a-HfO2 with a surface OH coverage of 6.7 per nm², reaction O-H* + Hf(NMe2)4 → O-Hf(NMe2)3* + HNMe2 (Hf(NMe2)4 = tetrakis(dimethylamido)hafnium) at a full inhibitor layer of 1,2-ethanedithiol (bound by ethanedithiol + OH* → C2H5S2* + H2O; 3.3 per nm²), in-plane cell area 1.19 nm² by r²SCAN+rVV10 (remark: not checked against measurements; a surface atom is drawn up, over an unknown barrier; one patch of a glass that a learned potential made) → reaction energy (from the separated reactants to the adsorbed products) -0.90 eV, reaction energy (from the separated reactants to the separated products) -0.11 eV
bare (100) face of TiN, reaction Hf(MeCp)2Me2 → C14H19Hf* + H* (by C-H scission, on the surface's metal atoms; Hf(MeCp)2Me2 = dimethylbis(methylcyclopentadienyl)hafnium), in-plane cell area 1.78 nm² by r²SCAN+rVV10 (remark: not checked against measurements; other bonds change too) → reaction energy (from the separated reactants to the adsorbed products, with the surface annealed) -1.00 eV